Simulation summary

[DFT (PBE)] ReMoS4 (C2/m), 2D form, number of layers: 1: density of states within about 0.2 eV of the Fermi level = 0.521 states/eV per atom